First-principles data

We ran r2SCAN+rVV10 on the reaction Si-C + H2S → Si-SH + H-C of one molecule with one Si-C bond in hydrogenated amorphous SiCN with 39 atomic percent hydrogen (simulated as Si36N22C28H54) (at one 1.89 Å bond picked for a low transition state and for a low product, with the attacked Si bonded to 1 H, 1 N and 2 C, and the leaving C to 1 H and 3 Si at angles of 90°, 110° and 146° to the bond, with the molecule beside it, before it reacts) (remark: the glass is a bond-switching model) and found that its Si–C distance (attacked atom to leaving atom) is 1.89 Å, its Si–S_mol distance at the attacked Si is 4.94 Å, its separation between the incoming molecule's S and the transferred H is 1.35 Å and its separation between the departing carbon and the hydrogen being transferred is 5.46 Å.